ZnSn₀.₇₅Si₀.₂₅As₂ in I-42d, no. 122, random substitutional alloy by HSE06 => computed band gap bowing parameter 0.36 eV
ZnSn₀.₃₇₅Si₀.₆₂₅P₂ in I-42d, no. 122, random substitutional alloy by HSE06 => computed band gap bowing parameter 0.13 eV
CdSn₀.₁Si₀.₉P₂ in I-42d, no. 122, random substitutional alloy by HSE06 => computed band gap bowing parameter 0.39 eV
CdGe₀.₈₇₅Si₀.₁₂₅P₂ in I-42d, no. 122, random substitutional alloy by HSE06 => computed band gap bowing parameter 0.26 eV
In₁.₅Sc₀.₅O₃ in Ia-3, no. 206, random substitutional alloy by HSE06 => computed band gap bowing parameter -0.26 eV
CuGa₀.₇₅B₀.₂₅Se₂ in I-42d, no. 122, random substitutional alloy by HSE06 => computed band gap bowing parameter 0.91 eV